DFT-PBE predicts that C$_4$Ta$_5$Ti$_3$ (P3m1) has a formation energy per atom of -0.55 eV per atom.

DFT-PBE gives CdS$_3$Sn$_2$ (P$\bar{3}$m1) a formation energy per atom of -0.44 eV per atom.

DFT-PBE gives MgMnO$_3$ (I4/mcm) (remark: doubtful: it includes the strain energy of another functional's geometry) a formation energy per atom of -1.92 eV per atom.

MACE-MPA-0 (machine-learned potential) gives Ge$_2$O$_6$TiZr (I4mm) a formation energy per atom of -2.33 eV per atom.

DFT-PBE predicts that Ag3Cu3Sn2 (Pmm2) has a formation energy per atom of 0.06 eV per atom.

DFT-r2SCAN predicts that Al6PAs3Sb2 (P3m1) has a formation energy per atom of -0.18 eV per atom.

DFT-PBE predicts that CdHgTe$_3$Zn (P3m1) has a formation energy per atom of -0.34 eV per atom.

DFT-PBEsol gives Ga2AsSb (R3m) a formation energy per atom of -0.19 eV per atom.